Computed values

MoCl<sub>3</sub> (molybdenum trichloride) (P-62m, No. 189) | vdW-DF3-opt2 | largest site-resolved magnetic moment 1.42 μB | magnetization 0.00 T
Ir<sub>2</sub>LaSi (Cmcm, No. 63) | r²SCAN | magnetic moment 0.00 μB per atom
HfZr4Sb4 (Cmcm) | r²SCAN+rVV10 | crystal density 8.69 g/cm3 | energy relative to competing phases 32 meV/atom | cohesive energy (E<sub>coh</sub>) 5.39 eV per atom | electronic DOS g(E<sub>F</sub>) 0.72 per eV per atom
CdNaTl (Cmcm, No. 63) | r²SCAN | crystal density 6.99 g/cm3 | energy relative to competing phases 32 meV/atom | cohesive energy (E<sub>coh</sub>) 1.51 eV per atom | electronic DOS g(E<sub>F</sub>) 0.37 per eV per atom